When Rb3TeSe (space group P-6) is calculated with r2SCAN+rVV10, the density of states effective mass for electrons is 3.1 mₑ, the effective density of states in the conduction band at 300 K is 1.4e+20 per cm³, the energy separation to the next conduction band is 2.27 eV, the effective mass of a hole (m*_h) is 2.1 mₑ, the m*_DOS,h is 7.1 mₑ and the VB effective density of states at 300 K is 4.7e+20 per cm³.
We ran r2SCAN+rVV10 on K2SiAs2 (space group Ibam) and found that its density of states effective mass for electrons is 1.5 mₑ, its effective density of states in the conduction band at 300 K is 4.5e+19 per cm³, its energy separation to the next conduction band is 0.17 eV, its effective mass of a hole (m*_h) is 1.0 mₑ, its m*_DOS,h is 1.6 mₑ and its VB effective density of states at 300 K is 5e+19 per cm³.
We ran DFT-r2SCAN on Na2SrBe2F8 (space group R-3m) and found that its density of states effective mass for electrons is 0.57 mₑ, its effective density of states in the conduction band at 300 K is 1.1e+19 per cm³, its energy separation to the next conduction band is 2.45 eV, its effective mass of a hole (m*_h) is 5.8 mₑ, its m*_DOS,h is 7.8 mₑ and its VB effective density of states at 300 K is 5.4e+20 per cm³.
When Rb2CdCl2F2 (space group I4/mmm) is calculated with r2SCAN+rVV10, the density of states effective mass for electrons is 0.49 mₑ, the effective density of states in the conduction band at 300 K is 8.5e+18 per cm³, the energy separation to the next conduction band is 3.05 eV, the effective mass of a hole (m*_h) is 4.8 mₑ, the m*_DOS,h is 8.5 mₑ and the VB effective density of states at 300 K is 6.2e+20 per cm³.
We ran r2SCAN+rVV10 on Na2SrThS4 (space group P2/m) and found that its density of states effective mass for electrons is 1.0 mₑ, its effective density of states in the conduction band at 300 K is 2.5e+19 per cm³, its energy separation to the next conduction band is 0.88 eV, its effective mass of a hole (m*_h) is 1.9 mₑ, its m*_DOS,h is 5.7 mₑ and its VB effective density of states at 300 K is 3.4e+20 per cm³.
We ran DFT-r2SCAN on Ba2Y2O5 (space group C2/m) and found that its density of states effective mass for electrons is 1.2 mₑ, its effective density of states in the conduction band at 300 K is 3.2e+19 per cm³, its energy separation to the next conduction band is 1.53 eV, its effective mass of a hole (m*_h) is 1.5 mₑ, its m*_DOS,h is 2.5 mₑ and its VB effective density of states at 300 K is 1e+20 per cm³.
We ran DFT-r2SCAN on AlPuF6 (space group Fm-3m) and found that its density of states effective mass for electrons is 27 mₑ, its effective density of states in the conduction band at 300 K is 3.5e+21 per cm³, its ΔE to next CB (same spin) is 0.00 eV, its energy of the opposite-spin conduction band minimum above the CBM is 1.71 eV, its m*_DOS,h is 38 mₑ and its VB effective density of states at 300 K is 5.9e+21 per cm³.
We ran r2SCAN+rVV10 on Zn2GeBr6 (space group C2/c) and found that its density of states effective mass for electrons is 1.6 mₑ, its effective density of states in the conduction band at 300 K is 5e+19 per cm³, its energy separation to the next conduction band is 0.00 eV, its effective mass of a hole (m*_h) is 1.4 mₑ, its m*_DOS,h is 1.6 mₑ and its VB effective density of states at 300 K is 5.1e+19 per cm³.